First-principles data

## free-standing 6-cation-layer (01-11) slab of hexagonal P-3m1 La2O3, indexed on a 3.9 × 3.9 × 6.1 Å cell, 2×1 cell, with 1 × (O replaced by 2 Cl) on each face per 55 Å² cell
r2SCAN+rVV10 results
remark: not checked against measurements
bond length averaged over cation layer 1 as counted from each of the two surfaces: 2.489 angstrom
bond length averaged over cation layer 2 as counted from each of the two surfaces: 2.443 angstrom
bond length averaged over cation layer 3 as counted from each of the two surfaces: 2.448 angstrom